| formula | space group | functional | theoretical density [g/cm³] | energy above the convex hull of competing phases [meV/atom] | energy of cohesion [eV/atom] | DOS at EF [per eV per atom] |
|---|---|---|---|---|---|---|
| Ir2Si3 | P63/mmc | r²SCAN | 10.24 | 111 | 6.22 | 0.29 |